Task: estimate the LC-ωPBE-D3(BJ)/SMD//B3LYP-D4 result for the Si(CH$_3$)(OH)$_2$-OSiH$_3$ + H2O reaction (aqueous, H$_3$PO$_4$-assisted, Si-O cleavage, low-k OSG cluster model) (extra explicit waters: 3, etchant: 1 M, mechanism: associative) (remark: this method missed its lab check; a structure keeps a stray imaginary mode).
Answer: Gibbs free energy change from the separated reactants to the product complex at 25 °C 30.9 kJ/mol

Q: What does ωB97X-D3(BJ) give for the metathesis reaction RhHF$_5$ + SiH$_4$ → RhH$_2$F$_4$ + SiH$_3$F in the gas phase (remark: a species has a lower, rearranged form)?
A: The reacting Rh-F bond length in reactant 1 is 1.90 Å, the MBO(Rh–F) for the reacting bond in the first reactant is 0.77 and the Hirshfeld charge of Rh in the first reactant is 0.92 e.

Q: What does HSE06 on r2SCAN geometries give for an O atom (bonded to 4 In; 2.73 Å from the defect) at an O vacancy (charge +2; the missing O was bonded to 3 In; nearest metals In at 2.2 Å, In at 2.4 Å, In at 2.6 Å, In at 3.0 Å and In at 3.4 Å) in non-crystalline In$_2$O$_3$ (remark: such values missed their lab check; a learned potential made the glass)?
A: The NQCC C_Q for ¹⁷O is 1.72 MHz.

Task: estimate the r2SCAN on HSE06 geometries result for Ta on Hf's site next to Y on Hf's site in monoclinic HfO2 (P21/c) (charge -1, spin 1/2, about C1 symmetry, nucleus: O with 3 Hf at 2.11 to 2.28 Å and 1 Ta at 2.21 Å, 2.21 Å from the atom with the most spin).
Answer: integrated spin magnetization in the atom's Voronoi volume 0.040 electrons

Q: What does HISS give for substitutional Ga on the Si site near the interface of Si$_3$N$_4$ on the polar faces of Al$_{0.25}$Ga$_{0.75}$N (4.0 Å into the a-Si$_3$N$_4$ layer from interface 1 with the (0001) metal face of Al$_{0.25}$Ga$_{0.75}$N, bonded to 4 N) (remark: one site in one model; its rebonding leaves an atom further out short of a bond; involves a charge at which the stack's own anions bond to each other; the same calculation in HSE06 missed its lab check)?
A: The thermodynamic charge-state transition energy (+1/-1) from the valence band top of Al$_{0.25}$Ga$_{0.75}$N is 1.38 eV.

Q: What does transition-state theory on r2SCAN+rVV10 give for an isolated manganese adatom on the (110) surface of copper subjected to 3% tensile biaxial strain (remark: not checked against measurements; the adatom is metastable, as it's lower once it enters or rearranges the surface; only a scale, as the barrier is under 3 kT)?
A: The rate constant k$_{hop}$(250 °C) per path, easiest direction is 1.4e+11 s⁻¹ and the rate constant k$_{hop}$(400 °C) per path, easiest direction is 2.5e+11 s⁻¹.

Task: estimate the r2SCAN-D4//ωB97X-D3(BJ) result for the product complex of the gas-phase silylation Sc(Me-amd)Cp2 + SiH4 → Sc(SiH3)Cp2 + HMe-amd (singlet; HMe-amd: N,N'-dimethylacetamidine, Me-amd: N,N'-dimethylacetamidinate) (remark: not checked against measurements).
Answer: ΔH_298 with respect to the isolated reactants 57.9 kJ/mol

Task: estimate the r2SCAN+rVV10 with HSE06 band edges result for Ru$_{\mathrm{Ge}}$ in Ge$_4$Se$_3$S (P$\bar{1}$) (ordered alloy, Wyckoff position 2i with 1 S and 2 Se neighbors at an average distance of 2.53 Å) (remark: less sure for a partly filled d or f shell; a charge may not be stable).
Answer: (0/-) thermodynamic transition level above the valence band edge 0.96 eV, (0/-) thermodynamic transition level below the conduction band edge 0.49 eV, (-/2-) thermodynamic transition level above the valence band edge 1.13 eV and (-/2-) thermodynamic transition level below the conduction band edge 0.32 eV

Q: What does r2SCAN+rVV10 give for a 2-atom zinc nucleus on the surface of monolayer WS$_2$ (lowest-energy flat-lying configuration)?
A: The shortest intracluster Zn–Zn distance is 2.73 Å, the shortest distance to a surface S atom is 3.16 Å, the sum of the Bader charges of the cluster atoms is 0.19 e, the cluster net spin magnetic moment from Hirshfeld analysis is 0.0 μ_B and the cluster–support adhesion energy, E$_{adh}$ (gas-phase cluster fixed in the adsorbed geometry as reference, positive for binding) is 0.48 eV.

Task: estimate the RPBE-D3(0) on r2SCAN+rVV10 geometries result for one O atom on free-standing monolayer h-BN with a four-atom hole (one N and its three neighbours) (remark: r2SCAN+rVV10 missed the one such barrier measured; bonds of the sheet break open; only between two bound sites, not for getting free; leaving the opening costs more; partly strain, at r2SCAN+rVV10's lattice constant; this method shows no barrier at that structure).
Answer: E$_{pen}$ from the most stable site -0.04 eV

Task: estimate the optB86b-vdW on r2SCAN geometries result for Cr$_{\mathrm{Si}}$ in Ti$_3$SiC$_2$ (P6$_3$/mmc).
Answer: local magnetic moment on Cr 2.03 μ_B

Q: What does HSE06 on r2SCAN+rVV10 geometries give for polar orthorhombic (Pca21) Hf0.25Zr0.75O2 with Sr on 6.25% of the cation sites and compensating vacancies on 3.12% of the O sites (stress-free, one quasi-random Zr23Hf7Sr2O62 cell, lowest unconstrained path found for polarization reversal in 32 formula units) (remark: not checked against measurements)?
A: The ferroelectric switching barrier is 33.8 meV per formula unit.

Q: What does a collision-limit estimate on CCSD(T)//PBE0-D3(BJ) give for the gas-phase reaction Ti(SiH3)(OMe)3 → Ti(OMe)3 + SiH3 (remark: not checked against measurements)?
A: The log10 of an upper bound on the high-pressure rate constant in s⁻¹ at 200 °C is -4.0, the log10 of an upper bound on the high-pressure rate constant in s⁻¹ at 300 °C is 0.0 and the log10 of an upper bound on the high-pressure rate constant in s⁻¹ at 400 °C is 2.8.

Task: estimate the rev-vdW-DF2//r2SCAN+rVV10 result for the reaction CH3(g) + H* → CH4(g) (abstraction by a radical) at a surface Ge atom on Ge(001) surface with a 2×1 surface unit cell and H termination (surface supercell of 2.56 nm²) (remark: not checked against measurements).
Answer: adsorption energy before reaction, E(adsorbed) − E(separated) -0.13 eV, ΔE$_{rxn}$ from the separated reactants to the separated products -1.73 eV, reaction energy ΔE, separated reactants → adsorbed products (before desorption) -1.84 eV and energy needed to release the adsorbed product into the gas phase 0.12 eV

Q: What does transition-state theory with Eckart tunneling on ωB97M-V//ωB97X-D3(BJ) give for the gas-phase ligand exchange MoO2Cl2 + BBr3 → MoO2BrCl + BBr2Cl (remark: not checked against measurements)?
A: The log₁₀ reaction probability per collision (100 °C, high-pressure limit) is -10.1, the log₁₀ reaction probability per collision (200 °C, high-pressure limit) is -9.2, the log₁₀ reaction probability per collision (300 °C, high-pressure limit) is -8.6 and the log₁₀ reaction probability per collision (400 °C, high-pressure limit) is -8.2.

Q: What does HSE give for thulium-doped ZrO$_2$ in the polar Pca2_1 phase, Tm on 6.25% of cation sites with compensating V_O on 1.56% of O sites (cell and ions relaxed to zero stress, single Zr$_{30}$Tm$_2$O$_{63}$ SQS cell, single-domain state, 1 along the long axis, 3 along P measured from the fluorite phase) (remark: not checked against measurements)?
A: The elastic stiffness coefficient c44 (Voigt notation) is 83 GPa, the elastic stiffness coefficient c55 (Voigt notation) is 71 GPa and the elastic stiffness coefficient c66 (Voigt notation) is 108 GPa.

Task: estimate the optB88-vdW on rev-vdW-DF2 geometries result for an ordered monolayer of the sulfonic acid C8H18O3S (R-SO3H → RSO3* + H*, R = octyl, H* on a surface anion) on bare rutile TiO2(110) (3.49 molecules per nm², 2 per cell) (remark: this kind of calculation missed its lab check; sensitive to the slab's thickness; such changes were mostly too negative).
Answer: vacuum level shift ΔE$_{vac}$ on coating, excluding band bending -0.59 eV

Q: What does ωB97M-V//ωB97X-D3(BJ) give for the gas-phase dissociation Hf(OMe)4(OMe2)⁺ (rearranged) → Hf(OMe)4 + Me2O⁺ (remark: not checked against measurements)?
A: The 0 K dissociation energy is 2.21 eV.

Task: estimate the r2SCAN+rVV10 result for a single Sb adatom on bare CoSi2(111), ending in a Si-Co-Si trilayer.
Answer: shortest distance to an Si atom at the most stable adsorption site 2.75 Å, perpendicular height over the clean surface's highest atom, in the most favorable site 1.45 Å, Bader charge at the lowest-energy site 0.30 e and absolute Hirshfeld spin moment of the adatom at its most stable site 0.00 μ_B

Q: What does HSE give for H on O's site in MgZnO2 (Pmc21) (an ordered alloy, on the 2a site with 2 Mg + 2 Zn neighbours at a mean 1.98 Å)?
A: The nearest-neighbour distance d$_{NN}$ of H (neighbour: Zn), charge +1 is 1.98 Å and the off-centre displacement of the H atom at charge +1 is 0.11 Å.

Task: estimate the rev-vdW-DF2 result for an ordered monolayer of the carboxylic acid C12H24O3 (R-COOH → RCOO* + ½ H2, R = 11-hydroxyundecyl) on bare Al(111) surface (grafting density 3.63 molecules/nm², 1 per simulation cell) (remark: this kind of calculation missed its lab check; such tilts were far too large).
Answer: cant angle of the chains from the surface normal 49 degrees

Q: What does LAK on r2SCAN geometries give for an O atom (bonded to 3 In and 1 Ga; 2.65 Å from the defect) at interstitial H (charge -1; as H on metal; nearest metals Ga at 1.6 Å, Ga at 2.9 Å, In at 3.0 Å, Zn at 3.5 Å and Ga at 3.5 Å) in amorphous In-Ga-Zn oxide (In:Ga:Zn = 3:2:1) (remark: such values missed their lab check; a learned potential made the glass; usually not the lowest form at this charge)?
A: The NQCC C_Q for ¹⁷O is 1.51 MHz.

Q: What does LAK ΔSCF on r2SCAN geometries give for a Zn atom (neighbours O at 1.90, 2.01 and 2.07 Å; H at 1.68 Å; nearest metal Zn at 2.63 Å; 1.68 Å from the defect) at interstitial H (charge -1; as H on metal; nearest metals Zn at 1.7 Å, Zn at 1.8 Å, Zn at 2.8 Å, Zn at 3.0 Å and In at 3.0 Å) in non-crystalline In–Ga–Zn oxide with [In]:[Ga]:[Zn] = 1:1:2 (remark: not checked against measurements; a learned potential made the glass; usually not the lowest form at this charge; without the cell's charged background, about 0.2 eV higher per unit of positive charge)?
A: The ΔBE(Zn 2p) relative to the Zn mean in the defect-free film is -0.56 eV.

Task: estimate the DD-r2SCAN result for Vac$_{\mathrm{O}}$ in cubic CeO$_2$ (total spin moment of 0 μB in the +2 charge state and 1 μB in the +1 charge state) (remark: from an extrapolated curve; such barriers missed their lab check, and real ones can be far lower).
Answer: height of the crossing point above the initial-state minimum in the configuration coordinate diagram, electron capture at q = +2 0.01 eV, ΔE$_b$ for e⁻ capture (Marcus), initial charge state +2 0.00 eV and activation barrier for capture of a hole at charge +1, Marcus model 2.42 eV